Calculated properties

magnesium scandium sulfide(100) surface (No. 227) by r2SCAN → surface energy 0.6 J m-2
silver metatitanate(010) surface (No. 15) by r2SCAN → surface energy 0.8 J m-2